{"compound": "cubic cobalt monosilicide", "space_group": "P213, No. 198", "system": "Mo substitutional on Si", "method": "r2SCAN meta-GGA", "remark": "not checked against measurements", "formation energy relative to the most stable Mo site in the extreme Co-rich limit, where a native defect has zero formation energy [eV]": 0.00, "formation energy relative to the most stable Mo site in the extreme Si-rich limit, where a native defect has zero formation energy [eV]": 1.94, "E_f − E_f,min for Mo sites at mid-range chemical potentials [eV]": 0.26}
{"compound": "amorphous In-Ga-Zn oxide (In:Ga:Zn = 1:3:2)", "system": "O atom (bonded to 2 Ga and 1 Zn; 3.86 Å from the defect) at an O vacancy holding one H (charge -1; as H on metal; the missing O was bonded to 1 In and 2 Ga; nearest metals Ga at 1.5 Å, Ga at 1.7 Å, In at 2.7 Å, Zn at 3.1 Å and In at 3.5 Å)", "method": "LAK on r²SCAN geometries", "remark": "such values missed their lab check; a learned potential made the glass; metals trap two of the electrons, and in HSE06 such forms are almost never as stable as charge +1", "¹⁷O quadrupolar coupling constant C_Q [MHz]": 4.70}
{"compound": "gaseous aluminium trichloride dimer (Al2Cl6)", "system": "Al atom (bonded to 4 Cl; one of 2 alike), isolated molecular species", "method": "HSE06 ΔSCF on r²SCAN+rVV10 geometries", "remark": "its lab check passed, but lacked some of these elements; its calibration, in a metal, may not carry over", "Al 2p3/2 photoelectron peak position on a vacuum-referenced binding-energy scale calibrated with one experimental line [eV]": 82.58}
{"compound": "gas-phase reaction GeH3(hmds) → GeH2 + SiMe3(NHSiMe3)", "system": "hmds: bis(trimethylsilyl)amido", "method": "PBE0-D3(BJ)", "remark": "not checked against measurements", "reaction enthalpy change, ΔH_rxn (298 K) [kJ/mol]": 160.0, "entropy of reaction at 298 K and 1 bar [J/(mol K)]": 172}
{"compound": "a-In–Ga–Zn–O with cation ratio In:Ga:Zn = 3:1:1", "system": "O atom (bonded to 2 In and 2 Zn at 1.94 to 2.36 Å), quenched sample no. 4, free of defects", "method": "LAK on r²SCAN geometries", "remark": "such values missed their lab check; a learned potential made the glass", "¹⁷O quadrupolar coupling constant C_Q [MHz]": -4.57}
{"compound": "the reaction CH3CO* → CH3C* + O* on Al/Rh-terminated RhAl(110)", "method": "optB88-vdW//rev-vdW-DF2", "remark": "the same calculation in rev-vdW-DF2 missed its lab check", "activation energy (Ea) relative to the adsorbed reactant state [eV]": 1.15}
{"compound": "CH3NCH2 surface species on a Mo3Si(110) slab with silicon termination", "method": "optB88-vdW//rev-vdW-DF2", "remark": "the same calculation in rev-vdW-DF2 missed its lab check on binding energies", "free energy of adsorption with harmonic vibrational contributions at 200 °C and 10 Pa [eV]": -0.27, "free energy of adsorption with harmonic vibrational contributions at 300 °C and 10 Pa [eV]": 0.01, "free energy of adsorption with harmonic vibrational contributions at 400 °C and 10 Pa [eV]": 0.29}
{"compound": "gas-phase reaction HfCp2Cl2 + Si(OH)(CH3)(OSiH3)2 → Hf(OSi(CH3)(OSiH3)2)Cp2Cl + HCl", "system": "second reactant: a molecular model of a silanol beside a methyl; surface modeled: a low-k organosilicate", "method": "r²SCAN-D4//ωB97X-D3(BJ)", "remark": "not checked against measurements", "enthalpy change from reactants to products at 298 K [kJ/mol]": 1.1}
{"compound": "a-In–Ga–Zn–O with cation ratio In:Ga:Zn = 1:1:2", "system": "O atom (bonded to 1 Ga and 2 Zn at 1.83 to 1.93 Å), quenched sample no. 4, free of defects", "method": "HSE06 on r²SCAN geometries", "remark": "such values missed their lab check; a learned potential made the glass", "¹⁷O quadrupolar coupling constant C_Q [MHz]": 5.44}
{"compound": "added Ir atom in a-Ti35Al15N50", "system": "relaxed from the largest voids, site-averaged", "method": "PBEsol on r²SCAN geometries", "remark": "the same calculation in r2SCAN missed its lab check; a learned potential made the glass; single hops understate the barrier to diffusion", "lowest barrier for a single hop [eV]": 1.65, "saddle-point energy of the lowest-barrier hop relative to bulk Ir [eV]": 2.44}
{"compound": "gas-phase DEA channel Mo(C2H4)(CO)2 + e⁻ → Mo(CO)2⁻ + C2H4", "method": "PBE0-D3(BJ)//ωB97X-D3(BJ)", "remark": "not checked against measurements", "0 K thermochemical threshold energy [eV]": 0.72}
{"compound": "gaseous V(SH)4", "system": "name: tetrakis(sulfanyl)vanadium", "method": "binary-encounter-Bethe (BEB) theory on Hartree-Fock orbitals with an ωB97M-V threshold", "remark": "not checked against measurements; its ionization threshold is unsure; Hartree-Fock's electronic state may differ from DFT's", "total ionisation cross section σ_ion for 70 eV electrons [Å²]": 18.4, "total ionisation cross section σ_ion for 100 eV electrons [Å²]": 17.5, "total ionisation cross section σ_ion for 200 eV electrons [Å²]": 13.4, "total ionisation cross section σ_ion for 500 eV electrons [Å²]": 7.64, "total ionisation cross section σ_ion for 1000 eV electrons [Å²]": 4.58}
{"compound": "pristine amorphous Al2O3", "system": "full inhibitor layer of (dimethylamino)trimethylsilane (bound by SiMe3(NMe2) → SiC4H12N* + CH3*), 0.9 molecules per nm² in a 1.11 nm² surface cell", "method": "r²SCAN+rVV10", "remark": "one more molecule would fit; one patch of a glass that a learned potential made", "slab HOMO energy vs. vacuum [eV]": -5.12, "energy of the slab's lowest empty electronic level with the vacuum level at zero [eV]": -0.87}
{"compound": "HfO2 in the tetragonal P42/nmc phase with 18.8% titanium substitution on the cation sublattice", "system": "σ = 0, single SQS configuration, Hf26Ti6O64", "method": "HSE06 hybrid DFT", "remark": "not checked against measurements; the tetragonal cell is distorted, and is tetragonal only on average", "pseudocubic lattice parameter, shortest axis [Å]": 5.030, "pseudocubic lattice parameter bpc, with apc ≤ bpc ≤ cpc [Å]": 5.046, "longest edge of the pseudocubic cell [Å]": 5.265}
{"compound": "NH2/NH3-terminated AlN(0001) (75%/25% of top-layer Al sites) after N-H* + MoO2Cl2 → N-MoO2Cl* + HCl", "system": "reaction MoO2Cl* + H2 → MoHOCl(OH)*, in-plane cell area 1.00 nm²", "method": "rev-vdW-DF2//r²SCAN+rVV10", "remark": "not checked against measurements; the polar slab has an unscreened field; the precursor's own reaction is doubtful; the reference surface relaxed to a lower form", "Ea from the adsorbed state [eV]": 1.66, "saddle-point energy relative to the isolated reactants [eV]": 1.56, "final-state energy with products adsorbed, relative to reactants at infinite separation [eV]": 0.83}
{"compound": "GaMe3 adsorbed on TiN(111), with a full layer of O in the places of the next N", "system": "coverage 1.08 per nm², reacted: split into GaC2H6 (on O) and CH3 (on Ti), 1 Ga-C bond opened", "method": "rev-vdW-DF2", "remark": "not checked against measurements; an idealized termination; other products may be lower", "reactive chemisorption energy, gas-phase reference (negative = exothermic) [eV]": -0.91}
{"compound": "amorphous In-Zn-O with In:Zn = 5:1", "system": "O atom (bonded to 3 In and 1 Zn; to 3 In without the defect; 2.42 Å from the defect) at an O vacancy (charge +2; the missing O was bonded to 2 In and 1 Zn; nearest metals In at 1.9 Å, Zn at 2.0 Å, In at 2.2 Å, In at 3.0 Å and In at 3.2 Å)", "method": "HSE06 on r²SCAN geometries", "remark": "such values missed their lab check; a learned potential made the glass; the structure isn't a minimum in HSE06", "¹⁷O quadrupolar coupling constant C_Q [MHz]": -2.78}
{"compound": "α-gallium oxide", "system": "interstitial Ti, best-case growth conditions for incorporation, μ_Ti = -3.44 eV with the elemental standard state as zero", "method": "r²SCAN with HSE06 band edges + a hydrogenic model with r²SCAN's band mass", "remark": "a lower state may be missing; not checked against measurements", "formation energy (charge 0, Fermi level at VBM) [eV]": 6.98}
{"compound": "aqueous cleavage of the Si-O bond of Si(OH)2-O in the ring Si(OH)2O(SiH2O) (a cluster model of strained SiO2) by HF with H3O⁺", "system": "3 additional explicit water molecules, 1 M preassociated etchant, associative pathway", "method": "LC-ωPBE-D3(BJ)/SMD//B3LYP-D4", "remark": "this method missed its lab check", "Gibbs energy of activation at 25 °C taken as the largest increase from the reactants or any preceding minimum [kJ/mol]": 38.6, "common logarithm of the transition-state theory (TST) rate per bond per second with 1 molar pre-associated etchant at 25 °C": 6.0}
{"compound": "antipolar HfO2, orthorhombic, SG 61 (Pbca)", "system": "εxx = εyy = -2% referred to the polar phase's (001) plane, this phase's own lowest-energy orientation", "method": "r²SCAN+rVV10", "V per cation [Å3]": 32.93, "mean in-plane stress (tensile positive) [GPa]": 0.6}
{"compound": "gas-phase reaction W(NEtMe)6 + H2O → W(NEtMe)5(OH) + HNEtMe", "method": "r²SCAN-D4//PBE0-D3(BJ)", "remark": "not checked against measurements", "reaction enthalpy change, ΔH_rxn (298 K) [kJ/mol]": -52.7}
{"compound": "amorphous In-Ga-O with In:Ga = 2:1", "system": "O atom (bonded to 1 In and 2 Ga at 1.81 to 2.08 Å), quenched sample no. 1, free of defects", "method": "r2SCAN meta-GGA", "remark": "such values missed their lab check; a learned potential made the glass", "¹⁷O quadrupolar coupling constant C_Q [MHz]": 4.86, "electric field gradient asymmetry parameter": 0.33}
{"compound": "clean (001) surface of C54-TiSi2", "system": "reaction Hf(NMe2)4 → Hf(NMe2)3* + NMe2* (Hf(NMe2)4 = tetrakis(dimethylamido)hafnium) at a full inhibitor layer of aniline (bound by aniline → C6H6N* + H*; 4.5 per nm²), 10 Pa gas pressure, 1.57 nm² cell", "method": "transition-state theory on rev-vdW-DF2//r²SCAN+rVV10", "remark": "not checked against measurements; from a constrained structure, not a true saddle; other bonds change too; the final products' energy is unknown; the slab has a lower form; with estimated vibrations", "log10 of the site-normalised net rate (s⁻¹) at 150 °C, parallel reactions not considered": -60.4, "log10 of the site-normalised net rate (s⁻¹) at 250 °C, parallel reactions not considered": -50.2, "log10 of the site-normalised net rate (s⁻¹) at 350 °C, parallel reactions not considered": -43.3}
{"compound": "amorphous In-Ga oxide (In:Ga = 3:1)", "system": "O atom (bonded to 3 In and 1 Ga; 2.96 Å from the defect) at an O vacancy (charge +2; the missing O was bonded to 3 In; nearest metals In at 2.3 Å, In at 2.5 Å, In at 2.6 Å, In at 2.6 Å and Ga at 3.5 Å)", "method": "HSE06 on r²SCAN geometries", "remark": "such values missed their lab check; a learned potential made the glass", "¹⁷O quadrupolar coupling constant C_Q [MHz]": -2.27}
{"compound": "isolated system of one neutral iron atom and one neutral thallium atom", "system": "lowest electronic state found, unrestricted calculation", "method": "scalar-relativistic r²SCAN", "remark": "spin-contaminated, so the true ground state's may differ", "number of excess majority-spin electrons at a distance of 2 Å": 3, "number of excess majority-spin electrons at a distance of 2.2 Å": 3, "number of excess majority-spin electrons at a distance of 2.4 Å": 3}
{"compound": "Mo (110), bare", "system": "reaction [C4H9S]* + SiH3(NiPr2) → NiPr2* + [C4H9S]SiH3 (SiH3(NiPr2) = (diisopropylamino)silane) at a full inhibitor layer of butanethiol (bound by BuSH → C4H9S* + ½ H2; 5.9 per nm²), 10 Pa gas pressure, 1.54 nm² cell", "method": "transition-state theory on r²SCAN+rVV10", "remark": "not checked against measurements; from a constrained structure, not a true saddle; with estimated vibrations", "log10 of the attempt frequency for reaction from the adsorbed state in s⁻¹ at 250 °C": 12.0, "log10(k/s⁻¹) from the adsorbed state at 250 °C": -58.9}
{"compound": "second transition state in the aqueous cleavage of the Si-N bond of Si(OH)2-NH in the ring Si(OH)2NH(SiH2NH) (a cluster model of silicon nitride) by HF2⁻", "system": "3 further explicit waters, etchant at 1 mol/L, associative path; at this point: Si-N breaks", "method": "B3LYP-D4/C-PCM", "Si–N distance to the leaving group [Å]": 2.321, "magnitude of the imaginary frequency ν‡ [cm⁻¹]": 111}
{"compound": "monoclinic IGZO", "space_group": "P2/m, No. 10", "system": "P substitutional on O, Ga and Zn ordered in rows, charge +1, C1 but nearly Cs symmetry, atom: the defect's P, with 1 O, 1 Zn and 2 Ga as neighbours", "method": "r2SCAN meta-GGA", "remark": "the structure may be metastable in r2SCAN", "on-site force constant along the stiffest axis (all other atoms fixed) [eV/Å²]": 26.4, "middle eigenvalue of the on-site force-constant matrix with all other atoms held fixed [eV/Å²]": 22.1, "smallest eigenvalue of the on-site force-constant matrix with all other atoms held fixed [eV/Å²]": 16.4}
{"compound": "amorphous Ta2O5 with 4.7 OH/nm²", "system": "HfCl4 adsorbed on a full inhibitor layer of aniline (bound by aniline + OH* → C6H6N* + H2O; 3.9 per nm²), less one molecule per cell,, 10 Pa gas pressure, 1.27 nm² cell", "method": "transition-state theory on HSE06-D3(BJ)//r²SCAN+rVV10", "remark": "not checked against measurements; one patch of a glass that a learned potential made; the slab has a lower form; with estimated vibrations", "log₁₀ of the equilibrium fractional surface coverage of the undissociated molecule at 250 °C, reactions excluded": -1.6}
{"compound": "tetragonal Hf2Pd", "space_group": "I4/mmm, No. 139", "system": "relaxed using the r2SCAN functional", "method": "r²SCAN + Boltzmann transport with a constant mean free path", "remark": "this method missed its lab check", "295 K ordinary Hall coeff. (low field, B along a, − for electrons, + for holes) [×10⁻¹⁰ m³/C]": 2.48, "low-field ordinary Hall coefficient RH at 295 K for B ∥ c [×10⁻¹⁰ m³/C]": -0.883, "direction-averaged ordinary low-field Hall coefficient RH at 295 K (negative for electrons) [×10⁻¹⁰ m³/C]": 1.36}
{"compound": "reaction Si(SiH3)F3(g) + e⁻ → Si(SiH3)F2⁻(g) + F(g)", "method": "ωB97M-V//ωB97X-D3(BJ)", "remark": "not checked against measurements", "0 K thermochemical threshold energy [eV]": 4.77}
{"compound": "electron-impact fragmentation of VOCl2 gas into the cation VOCl⁺ and the atomic anion Cl⁻", "method": "CCSD(T)//ωB97X-D3(BJ)", "remark": "not checked against measurements; some of this molecule's thresholds have a large triples correction", "0 K thermochemical threshold energy [eV]": 9.38}